Task: estimate the LAK on r²SCAN geometries result for an In atom (bonded to 5 O; to 6 O without the defect; 2.45 Å from the defect) at an O vacancy holding one H (charge +1; as H on metal; the missing O was bonded to 3 In and 1 Ga; nearest metals Ga at 1.9 Å, In at 2.5 Å, In at 2.5 Å, In at 2.6 Å and Ga at 3.3 Å) in amorphous InGaZnO₄ with a low mass density of 5.53 g cm⁻³ (remark: such values missed their lab check, which had only other elements; a learned potential made the glass).
Answer: ¹¹⁵In C_Q 416 MHz